Calculated properties

Within DFT-r2SCAN, AgLaO2 [R-3m, no. 166] is found to have an electron effective mass m* of 0.83 m₀. Within DFT-r2SCAN, KTlSe [P4/nmm] is found to have an electron effective mass m* of 0.41 m₀. Within r2SCAN+rVV10, ordered Hg0.25Zn0.75Se [Pmm2, no. 25] is found to have an electron effective mass m* of 0.10 m₀. InSn2I5 [I4/mcm] was studied in DFT-r2SCAN, where its electron effective mass m* equals 0.32 m₀.